Simulation summary

When an ultrathin sheet of GaIn5Se3S3 in Cm (1 layer) is calculated with r2SCAN+D3(BJ)-ATM, the hole effective mass mh* harmonically averaged over directions is 3.073 m₀.